BaScCuS$_{3}$ [Cmcm, orthorhombic], P substituting for S (6-fold site), on 1 of 18 sublattice sites by PET-OMAD-S+D3(BJ) (machine-learned potential) -> ΔE$_{sub}$ 2.4 eV
Sc$_{5}$TeSe$_{5}$ [P-1, triclinic], neutral Se vacancy (site 1 of 3), 33-site supercell by HSE -> density of states N(E) averaged over approximately E$_{F}$ ± 0.4 eV 0.429 states/eV per atom
LaYAgCu [P4mm], (110) surface, 5.0 Å film by HSE -> calculated electronic band gap 0.0 eV
TiSnPtSe$_{6}$ [P312, trigonal], ultrathin sheet, 1-layer-thick film by r²SCAN+rVV10 -> calculated electronic band gap 0.5 eV
Ce$_{4}$N$_{2}$Se$_{3}$ [C2/c, monoclinic] by HSE -> largest atomic spin magnetic moment 0.916 Bohr magnetons
ordered Mg$_{0.5}$Cd$_{0.25}$Hg$_{0.25}$Te [Amm2, orthorhombic], neutral Mg vacancy, 32-atom supercell, referenced to the pure elements by r²SCAN -> energy of formation 4.0 eV
GaAl5P3As3 [Pm], neutral H interstitial, 24-atom cell, from the pure elements by mBEEF (remark: doubtful: it includes the strain energy of another functional's geometry) -> energy of formation 2.0 eV
Ga$_{2}$AlN$_{2}$As [P3m1, trigonal], Si substituting for Al (3-fold site), on 1 of 6 sublattice sites by GGA-PBEsol -> density of states N(E) averaged over approximately E$_{F}$ ± 0.4 eV 0.222 states/eV per atom
CaAgGe$_{2}$, slab model of the (010) surface, slab thickness of about 8 Å, indexed in the ordered cell, Ag atoms nearest the surface replaced with Cd by GGA-PBEsol (remark: doubtful: the k-mesh, or the interpolation on it, may be too coarse) -> vacuum work function 4.0 eV
CsAgS$_{3}$ [C2/c, monoclinic] by PBEsol+D3 -> direction-averaged hole mass m$_{h}$ (harmonic mean) 1.651 m0
AlGa$_{4}$N$_{3}$As$_{2}$ [P1, triclinic] by PET-OMat-S+D3(BJ) (machine-learned potential) -> atomic volume 15 Å³ per atom
ScHf$_{2}$Ga$_{9}$ [P4/mmm, tetragonal], neutral Sc vacancy, 48-site supercell by r²SCAN -> density of states N(E) averaged over approximately E$_{F}$ ± 0.4 eV 0.328 states/eV per atom